DFT results

HSE06 on r²SCAN+rVV10 geometries gives rock salt GaN with Zn on 6.25% of the cation sites and compensating vacancies on 2.08% of the N sites (stress-free, one quasi-random Ga45Zn3N47 cell) (remark: not checked against measurements) an E_VBM − E_VBM(wurtzite), aligned at the anions of 0.19 eV and a ΔEc relative to wurtzite (anion-aligned) of -0.08 eV. r²SCAN+rVV10 gives the reaction AsH3(g) → AsH2* + H* (dissociative adsorption; AsH2 goes to the Si atom and H to the Ge atom) at the two atoms of one dimer (bare Si and bare Ge) on otherwise H-covered Si(001)-2×1 (2.36 nm² cell) a R(As-Si) in the transition-state geometry, new bond of 2.40 Å, a R(H-Ge) in the transition-state geometry, new bond of 2.16 Å, a d(As–H) at the TS (bond cleaved) of 1.64 Å and a lower bound on the imaginary mode frequency at the first-order saddle point of 796 cm⁻¹. DFT (r2SCAN) gives an O atom (bonded to 3 Ga; 1.68 Å from the defect) at an O vacancy (charge +2; the missing O was bonded to 3 Ga; nearest metals Ga at 2.0 Å, Ga at 2.1 Å, Ga at 2.7 Å, Ga at 3.0 Å and Ga at 3.0 Å) in amorphous-phase Ga2O3 (remark: such values missed their lab check; a learned potential made the glass; the sign means little, as η is near 1) a ¹⁷O NMR quadrupolar coupling parameter C_Q of -4.90 MHz and an electric field gradient asymmetry parameter of 0.93. a collision-limit estimate on r²SCAN-D4//PBE0-D3(BJ) predicts that the gas-phase reaction Sc(SiH3)Cl2 → ScCl2 + SiH3 (remark: not checked against measurements) has an upper-bound log10 k(p→∞) at 200 °C, with k in s⁻¹ of -6.8, an upper-bound log10 k(p→∞) at 300 °C, with k in s⁻¹ of -2.6 and an upper-bound log10 k(p→∞) at 400 °C, with k in s⁻¹ of 0.3. CCSD(T)//ωB97X-D3(BJ) gives gas-phase dissociative attachment (e + HfF(OH)3 → OH⁻ + HfF(OH)2) (remark: not checked against measurements) a thermochemical reaction threshold ΔE(0 K) of 3.94 eV. r²SCAN+rVV10 predicts that the reaction [C2H3O2]* + Mo(NtBu)2(NMe2)2 → NMe2* + [C2H3O2]Mo(NtBu)2(NMe2) (Mo(NtBu)2(NMe2)2 = bis(tert-butylimido)bis(dimethylamido)molybdenum) at a full inhibitor layer of acetic acid (bound by AcOH + OH* → C2H3O2* + H2O; 3.4 per nm²) on amorphous SiO2 with 4.1 OH per nm² (1.45 nm² cell) (remark: not checked against measurements; one patch of a glass that a learned potential made; the slab has a lower form) has a ΔE_rxn (separated reactants → adsorbed products) of -0.85 eV and an overall reaction energy, separated reactants to separated products of 0.14 eV. ωB97X-D3(BJ) gives gaseous SiFI2⁻ (singlet, anion of: fluorodiiodosilyl radical) a d(Si–F) of 1.648 Å, a Si(center)–I(ligand) distance of 2.611 Å, an angle F-Si-I of 97 ° and an I–Si–I angle of 97 °. HSE06 on r²SCAN geometries predicts that an In atom (with a share of the trapped electrons; neighbours O at 2.15, 2.16, 2.21 and 2.23 Å; nearest metal In at 2.89 Å; 2.04 Å from the defect) at an O vacancy (charge 0; the missing O was bonded to 2 In and 1 Ga; nearest metals In at 1.9 Å, In at 2.0 Å, Ga at 2.9 Å, Zn at 3.9 Å and Zn at 4.0 Å) in amorphous InGaZnO4 of low density (5.53 g/cm³) (remark: such values missed their lab check, which had only other elements; a learned potential made the glass) has a ¹¹⁵In nuclear quadrupole coupling constant (C_Q) of 235 MHz and an electric field gradient asymmetry parameter of 0.73. scalar-relativistic r²SCAN gives a pair of neutral P and Sn atoms in vacuum (lowest state found, φ defined by V(r) = (Z_1Z_2e²/4πε_0r)φ(r)) (remark: not checked against measurements) a screening function at an interatomic distance of 0.6 Å of 0.0454, a screening function at an interatomic distance of 0.7 Å of 0.0323, a screening function at an interatomic distance of 0.8 Å of 0.0222, a screening function at an interatomic distance of 0.9 Å of 0.0154, a screening function at an interatomic distance of 1 Å of 0.0109 and a screening function at an interatomic distance of 1.1 Å of 0.00781. RPBE at r²SCAN's lattice predicts that the nitrogen–nitrogen complex (N_O–N_O) in monoclinic hafnia (charge state +4, 3-fold coordinated O site, C1 symmetry) has a nitrogen–nitrogen bond distance in the defect centre of 1.131 Å. r²SCAN ΔSCF on r²SCAN+rVV10 geometries predicts that a W atom (bonded to 6 C, and to Mg of the surface) of intact adsorbed W(CO)6 on clean (100) surface of MgO (0.71 nm⁻² coverage) (remark: its lab check passed, but had no case like this; its calibration, in a metal, may not carry over; less sure for a transition metal in a compound) has a W 4f7/2 binding energy (referenced to the vacuum level of the adsorbate-free surface, calibrated to one measured line) of 35.92 eV. HSE06-D3(BJ)//r²SCAN+rVV10 gives the etch step (*Si)(*SiH)2SiF + H2O(g) → (*SiH)2SiF(OH) + *SiH (H2O breaking the Si-Si back bond) on Si(110), with one H on each top Si atom (1.25 nm² cell) (remark: not checked against measurements) an adsorption energy E_ads before reaction (negative = exothermic) of -0.21 eV and a ΔE_rxn from isolated reactants to product of -0.40 eV.